DFT results

compound, space group, system, functional, result
cesium lithium bismuth oxide (Cs2LiBiO3), P213, -, HSE06, calculated band gap 4.2 eV
sodium magnesium mercury fluoride (Na4MgHgF8), F-43m, gap: G0W0, G₀W₀@r²SCAN, "calculated least direct gap by G0W0, before the exciton 7.54 eV"